DFT results

Crystal; Symmetry; Functional; Result
MnPd6Ge; P4/mmm; r²SCAN; "first-neighbor distance r(Pd–Ge) 2.73 Å; shortest Pd–Pd distance 2.73 Å; first-neighbor distance r(Mn–Pd) 2.77 Å"
Ni(C2H8N2)(C2O4); C2/m; r2SCAN+rVV10; E_form -0.63 eV atom⁻¹
BaAg2Hg2O4; P4/nbm; r2SCAN shifted to the HSE06 gap; "static refractive index n(0) 2.34; high-frequency dielectric constant ε_∞ 5.46; 589 nm refractive index 2.51; birefringence Δn at long wavelengths 0.157; Δn at 589 nm 0.231; photon energy at which the direct absorption coefficient reaches 1 μm⁻¹ 2.68 eV"
KTbHgBr6; P-31c; r2SCAN+rVV10; "effective mass of electrons in the (001) plane 0.80 m_e; effective mass of electrons along the crystallographic c axis 4.8 m_e"
Hf2Ti; Pnma; r²SCAN; "energy width ΔE of the hyperbolic window 0.00 eV; avg. Im ε_inter for λ from 800 to 2500 nm 47"
Ba2AlS4; P2_1/m; r2SCAN+rVV10; "450 nm reflectance 11 %; 550 nm reflectance 25 %; 633 nm reflectance 35 %; 650 nm reflectance 36 %"
HfTa5Mn4; P4/mmm; r²SCAN; "Im ε_inter at ħω = 3 eV 27; Im ε_inter at ħω = 5 eV 15"
(NH4)2V(NH3)Cl5; Pnma; r2SCAN+U+rVV10; "largest local spin moment inside an integration sphere 1.62 Bohr magnetons; ΔE (lowest non-altermagnetic order minus lowest altermagnetic order) -0.2 meV per magnetic atom"
Ti5Fe4Ni; P4/mmm; r²SCAN; DOS(E_F) 0.49 per eV per atom
LaRuRhSi2; I-4m2; r²SCAN; ρλ product along the least favorable axis 23.0 ×10⁻¹⁶ Ω m²
La3YAu4; P4/mmm; r²SCAN; "wavelength at the reflectance minimum 390 nm; reflectivity at the dip 24 %"
Gd2Cu(SO4)2(TeO3)2; P-1; r2SCAN shifted to the HSE06 gap; "photon energy at which the direct absorption coefficient reaches 1 μm⁻¹ 4.68 eV; theoretical E_onset − E_g 0.31 eV; photon energy at which the direct absorption coefficient reaches 10 μm⁻¹ 6.50 eV; coefficient of direct absorption for 589 nm light 0.00 per μm; limiting efficiency of a 0.5-micrometre-thick solar cell based on the direct absorption spectrum 0.0 %"